Zn3SO2 (Pm) was studied in GGA-PBEsol, where its V/N equals 14 Å³ per atom.

Within MACE-MPA-0 (machine-learned potential), Pb2CdSnSe4 (R3m, rhombohedral) is found to have a G_VRH of 16.78 GPa, an E_VRH of 45.04 GPa, a C11 of 66.33 GPa, a C12 of 38.24 GPa, a C13 of 38.02 GPa and a C33 of 67.38 GPa.